Task: estimate the PBE+D3(BJ) result for ZnGeO3 [C2/c].
Answer: mean electron mass 0.29 electron masses